Calculated properties

r2SCAN+rVV10 gives the reaction Ga-N-H* + BCl3 → Ga-N-BCl2* + HCl (next cycle's ligand exchange; following N-H* + GaMe3 → N-GaMe2* + CH4 and then N-GaMe2* + NH3 → N-GaMe(NH2)* + CH4 and then N-GaMe(NH2)* + NH3 → N-Ga(NH2)2* + CH4; the grafted Ga is bonded to one N and one NH2 of the surface) on β-Si3N4(0001) slab with 6.0 NH2 and 6.0 NH surface sites per nm² (1.50 nm² cell) a calculated thin-slab band gap with surface states for the starting surface of 3.76 eV, a calculated band gap of the thin slab at the transition state (surface states included) of 4.23 eV and a calculated energy gap of the reacted thin slab including surface states once any gaseous product has left of 3.89 eV.